LDA predicts that V$_{4}$RuPt$_{7}$ in Cmm2 has an E$_{form}$ of -0.49 eV/atom.